DFT results

Q: What does r2SCAN give for In-substituted Si (Fd-3m, dopant site fraction 3.12%, dopant density 1.5×10²¹ cm⁻³) (periodic dopants in the neutral charge state, lattice vectors of the r2SCAN-relaxed undoped host, spin-orbit effects omitted) (remark: the same calculation in HSE06 missed its lab check)?
A: The calculated change in the band gap on doping (between the host-like band edges) is -0.198 eV.

Q: What does LAK on r2SCAN geometries give for P-doped SiGe (F-43m, 7.3×10²⁰ cm⁻³, 3.12% of Ge sites substituted) (ordered alloy, neutral dopants in a periodic supercell, undoped r2SCAN lattice parameters, without SOC) (remark: the same calculation in HSE06 missed its lab check)?
A: The calculated change in the band gap on doping (between the host-like band edges) is -0.014 eV.

Task: estimate the LAK on r2SCAN+rVV10 geometries result for N-substituted 2H-WS₂ (P63/mmc, 2.08% of S replaced, N_N = 7.7×10²⁰ cm⁻³) (layered crystal in bulk form, neutral dopant superlattice, r2SCAN+rVV10 cell parameters of the undoped host, SOC excluded) (remark: the same calculation in HSE06 missed its lab check).
Answer: calculated change in the band gap on doping (between the host-like band edges) -0.109 eV

Q: What does r2SCAN give for crystalline silicon (Fd-3m) with 3.9×10²⁰ cm⁻³ of gallium impurities occupying 0.781% of the lattice sites (periodic dopants in the neutral charge state, lattice vectors of the r2SCAN-relaxed undoped host, spin-orbit effects omitted) (remark: the same calculation in HSE06 missed its lab check)?
A: The calculated change in the band gap on doping (between the host-like band edges) is -0.055 eV.

Q: What does r2SCAN give for monoclinic Ga₂O₃ (β phase, C2/m) with a substitutional Sc density of 6.3×10²⁰/cm³ (1.67% of the Ga lattice sites) (periodically repeated neutral dopants, site with 6 O neighbors, r2SCAN lattice constants of the pristine host, no SOC) (remark: the same calculation in HSE06 missed its lab check)?
A: The calculated change in the band gap on doping (between the host-like band edges) is 0.065 eV.

Task: estimate the r2SCAN on r2SCAN+rVV10 geometries result for 2H-MoS2 (P63/mmc) with Br on 6.25% of the S sites (2.3×10²¹ cm⁻³) (bulk layered crystal, periodic array of neutral dopants, at the undoped r2SCAN+rVV10 lattice, no spin-orbit coupling) (remark: the same calculation in HSE06 missed its lab check; its carriers are neither clearly free nor bound).
Answer: calculated change in the band gap on doping (between the host-like band edges) -0.143 eV

Q: What does TASK on r2SCAN geometries give for SiGe (F-43m) with Tl on 6.25% of the Si sites (1.5×10²¹ cm⁻³) (ordered alloy, periodic array of neutral dopants, at the undoped r2SCAN lattice, no spin-orbit coupling) (remark: the same calculation in HSE06 missed its lab check)?
A: The calculated change in the band gap on doping (between the host-like band edges) is -0.244 eV.

Task: estimate the r2SCAN result for crystalline germanium (Fd-3m) with 8.1×10²⁰ cm⁻³ of aluminum impurities occupying 1.85% of the lattice sites (periodic dopants in charge state q = 0, undoped lattice parameters from r2SCAN, w/o SOC, CB edge taken as Ec(L)) (remark: the same calculation in HSE06 missed its lab check; the band edge that is followed isn't the host's outermost in this method).
Answer: calculated change in the band gap on doping (between the host-like band edges) -0.011 eV

Task: estimate the LAK on r2SCAN+rVV10 geometries result for Nb-doped 2H-MoTe₂ (P63/mmc, 12.5% of Mo sites substituted, 1.6×10²¹ cm⁻³) (layered crystal in bulk form, neutral dopant superlattice, r2SCAN+rVV10 cell parameters of the undoped host, SOC excluded) (remark: the same calculation in HSE06 missed its lab check).
Answer: calculated change in the band gap on doping (between the host-like band edges) -0.063 eV

Task: estimate the HSE06 on r2SCAN geometries result for Y-doped ZnO (P63mc, 6.25% of Zn sites substituted, 2.6×10²¹ cm⁻³) (periodic dopants in the neutral charge state, lattice vectors of the r2SCAN-relaxed undoped host, spin-orbit effects omitted) (remark: this method missed its lab check).
Answer: calculated change in the band gap on doping (between the host-like band edges) -0.216 eV

Q: What does LAK on r2SCAN geometries give for Se-doped InAs (F-43m, 5.6×10²⁰ cm⁻³, 3.12% of As sites substituted) (ordered neutral dopants, r2SCAN+rVV10 lattice parameters of the pristine host, spin-orbit coupling neglected) (remark: the same calculation in HSE06 missed its lab check)?
A: The calculated change in the band gap on doping (between the host-like band edges) is -0.016 eV.

Q: What does HSE06 on r2SCAN geometries give for N-doped 3C-SiC (F-43m, 7.6×10²⁰ cm⁻³, 1.56% of C sites substituted) (periodic dopants in the neutral charge state, lattice vectors of the r2SCAN-relaxed undoped host, spin-orbit effects omitted) (remark: this method missed its lab check)?
A: The calculated change in the band gap on doping (between the host-like band edges) is -0.038 eV.